Computed values

When O on P's site in InAl3P4 (P-43m) (an ordered alloy) is calculated with r2SCAN meta-GGA, the net atomic charge of O from Bader analysis, defect charge state +1 is -1.65 e and the net atomic charge of O from Bader analysis, defect charge state -1 is -1.71 e.